When rhombohedral PtMgSr2O6 [R-3] is calculated with r2SCAN, the atomic volume is 12.3 Å³/atom.

We ran r2SCAN+rVV10 on monoclinic AuAgBaGeS4 [C2] and found that its phonon free energy Fph(50 K) is 31 meV/atom, its phonon free energy Fph(100 K) is 25 meV/atom, its phonon free energy Fph(200 K) is 2 meV/atom, its phonon free energy Fph(298 K) is -32 meV/atom, its phonon free energy Fph(600 K) is -177 meV/atom and its phonon free energy Fph(1000 K) is -429 meV/atom.